Simulation summary

Crystal & Space group & Functional & Remark & Energy of mixing from PdTeI2 and PdSeI2 in the P21/m structure [meV/atom] \\
\hline
monoclinic I$_8$Pd$_4$Se$_3$Te & Cm & r2SCAN+D3(BJ) & doubtful: the cell and its end members may not have kept one structure & -4.302 \\